Calculated properties

Task: estimate the SG4 result for Li2HPS4 [P1, no. 1].
Answer: hole mass (harmonic mean over directions) 1.507 m_e and highest zone-centre vibration of the computed cell 2351 cm⁻¹

Task: estimate the vdW-DF2 result for V2Se3SH2 [Pm, no. 6].
Answer: hole mass (harmonic mean over directions) 1.586 m_e, median energy of the optical transitions 2.878 eV and energy of mixing from VSe2H and VS2H in the R3m structure -0.917 meV/atom